First-principles data

crystal  space group  method  remark  ΔE_mix vs. I-42d CuBSe2 and I-42d AgBSe2 [meV atom⁻¹]
CuAgB2Se4  I-4  HSE06 hybrid DFT  doubtful: the cell and its end members may not have kept one structure  22.12